DFT (PBEsol) predicts that a neutral C monovacancy (V_C) (site 3 of 4) in C3Ta2Zr (P-3m1) (36-atom cell, chemical potentials of the pure elements) has a formation energy of 0.92 eV. DFT (PBE) gives neutral interstitial Rb (Rb_i) in AsBr2RbSn2 (P-6m2) (24-atom cell, chemical potentials of the pure elements) a formation energy of -0.45 eV.